crystal & symmetry & case & theory & remark & result \\
\hline
*BCl$_{3}$ → *BCl$_{2}$ + *Cl on Mo(321) predosed with boron to 23.4 atoms nm⁻² & - & lateral cell area: 1.11 nm² & optB88-vdW//rev-vdW-DF2 & the same calculation in rev-vdW-DF2 missed its lab check on clean surfaces' barriers; the surface itself rearranges; the layer rearranges into a lower form than its reference; an adsorbed state may be short-lived; the layer has a lower arrangement that the search missed; the saddle has no imaginary mode on a rigid slab; counts from the reactant's rearranged layer & barrier height from the adsorbed reactant to the transition state 0.02 eV \\
the reaction RuO3(OH)* → RuO4* + H* on Ru(0001) & - & - & harmonic transition-state theory on rev-vdW-DF2 & this method missed its lab check on barriers & base-10 logarithm of the forward reaction rate constant in s⁻¹ at 200 °C 5.0; base-10 logarithm of the forward reaction rate constant in s⁻¹ at 300 °C 6.4; base-10 logarithm of the forward reaction rate constant in s⁻¹ at 400 °C 7.4; base-10 logarithm of the per-site reverse rate constant in s⁻¹ at 300 °C and unit coverages 5.1 \\
Ir(111) with adsorbed CHCHCCO & - & - & RPBE//rev-vdW-DF2 & the same calculation in rev-vdW-DF2 missed its lab check & formation energy (gas-phase references: CH$_{4}$, H$_{2}$O, H$_{2}$) 5.93 eV \\
GaN & - & substitutional Zn on the Ga site complexed with substitutional B on the Ga site (Zn$_{\mathrm{Ga}}$–B$_{\mathrm{Ga}}$), charge -1, C1 symmetry, local vibrational mode: the 2nd highest of 8 & r2SCAN & may lie within the host's longitudinal optical band & angle between the c axis and the displacement of the defect B atom 39 ° \\
RuTi & Pm$\bar{3}$m, #221 & vacancy-mediated Mo diffusion, on the Ti sublattice, in a pair with one Ti vacancy & optB86b-vdW on r²SCAN geometries & not checked against measurements; activation energies built on it missed their lab check & activation energy for migration in three dimensions 3.09 eV; maximum saddle-point energy of the dopant-moving jumps, with the lowest dopant–vacancy pair as zero 3.09 eV \\
Lu$_{3}$TlC & Pm$\bar{3}$m, #221 & geometry optimized at the r²SCAN level & HSE06 & its Fermi surface is small, so slight doping could change this greatly & ballistic conductance per unit area across the (001) plane 0.0401 ×10¹⁵ S/m²; ballistic conductance per unit area across the (110) plane 0.0366 ×10¹⁵ S/m²; ballistic conductance per unit area across the (111) plane 0.0373 ×10¹⁵ S/m² \\
overall reaction TiI4(g) + 4 SiH2I2(g) = TiSi2(s) + 2 SiI2(g) + 8 HI(g) & - & - & ωB97M(2) with measured sublimation enthalpies and rev-vdW-DF2's formation energy of the solid & the same calculation in ωB97M-V missed its lab check & Δ$_{r}$H(298 K) 7.62 eV \\
amorphous SiO$_{2}$ with 4.1 OH/nm² & - & reaction O-H* + MoCl5 → O-MoCl4* + HCl at a full inhibitor layer of acetic acid (bound by AcOH + OH* → C2H3O2* + H2O; 3.4 per nm²), slab cell with a surface area of 1.45 nm² & optB88-vdW//r²SCAN+rVV10 & not checked against measurements; one patch of a glass that a learned potential made; the slab has a lower form & transition-state energy referenced to the reactants at infinite separation 1.18 eV; activation barrier from the adsorbed state 2.40 eV; change in transition-state energy on inhibition, inhibited minus uninhibited, most favourable site on each surface 1.80 eV; energy of the adsorbed products relative to the separated reactants -0.24 eV; overall reaction energy, separated reactants to separated products 0.31 eV \\